Calculated properties

Li6BrCl5 (C2/m); DFT-r2SCAN; electrons per atom (filled shells, Br 4p) 5.7; band centre from the valence band top (filled shells, Br 4p) -0.93 eV; electrons per atom (filled shells, Cl 3p) 5.8; band centre from the valence band top (filled shells, Cl 3p) -1.63 eV
C₆H₆N₂O₃ (P1̄); r2SCAN+rVV10; shear modulus 7.6 GPa; Young's modulus 20.0 GPa; Poisson ratio 0.31; density 1.61 g/cm³; hydrostatic bulk modulus 15.0 GPa; universal anisotropy index 14
Na2TlPuI6 (R3); r2SCAN+U; magnetic moment 0.5 μB/atom
Pd₄Cu (I4/mmm); DFT-r2SCAN; width of hyperbolic range 0.00 eV; mean interband ε2 from 800 to 2500 nm 43
Y₂Te₃ (yttrium sesquitelluride) (R3̄); r2SCAN+rVV10; bulk over shear modulus 1.62; longitudinal sound speed 3.50 km/s; transverse sound speed 2.04 km/s; mean sound speed 2.26 km/s; Debye temperature 205 K; minimum lattice thermal conductivity 0.39 W/(m K)
Sr₄Ce₃PuN₈ (R3̄m); DFT-r2SCAN; volume 17 Å³/atom
TbNi(SO₄)(OH)₃ (P2₁2₁2₁); DFT-HSE06 (remark: 4f levels left out); calculated band gap 5.4 eV
CaPd₄Si₃ (P4/mmm); DFT-r2SCAN; states at the Fermi level 0.52 per eV per atom